1. A15 Ta3Ge: PBEsol elastic shear modulus 68 GPa, Young's modulus 183 GPa
2. Pt2Ge [P6_3/mmc, no. 194], (0001) surface plane: r2SCAN surface energy σ 1.2 J/m^2
3. Sr2HgGa [Fm-3m, no. 225]: r2SCAN atomic volume 30 Å3/atom
4. V5Ni6Sn6 [Cm, no. 8]: r2SCAN elastic shear modulus 57 GPa, Young's modulus 146 GPa